Computed values

At the r2SCAN+SOC level, n-type carriers in BaAu2(SO4)4 [C2/m, no. 12] (remark: The electrons are so heavy that they may hop rather than move in bands, which the calculation assumes) shows a Seebeck coefficient at 600 K (doping 1e+18 per cm³) of -793 μV/K, a Seebeck coefficient at 600 K (doping 1e+19 per cm³) of -594 μV/K, a Seebeck coefficient at 600 K (doping 1e+20 per cm³) of -396 μV/K and a Seebeck coefficient at 600 K (doping 1e+21 per cm³) of -196 μV/K.
At the r2SCAN level, Ti2Fe3Sb2 [R3m, no. 160] shows a rms displacement along one axis at 0 K (Ti) of 0.042 Å, a rms displacement along one axis at 0 K (Fe) of 0.039 Å and a rms displacement along one axis at 0 K (Sb) of 0.032 Å.